With PBEsol, we obtain for the band of the C-C stretch of CH bonded to two C and Ru (mixed with the bend of CH bonded to two C and Ru; the higher in wavenumber of 2 such; 2 modes per cell) at the reacting site before the step O-Ru(C5H5)(CO)2* + H2O → O-Ru(OH)(CO)2* + CpH (earlier: RuCpEt(CO)2 binds at O-H and loses Et as C2H6) on α-cristobalite SiO2(101) with a single-silanol density of 4.9 nm⁻² (computational cell 1.6 nm² in area) a mean length of the stretching bonds of 1.431 Å.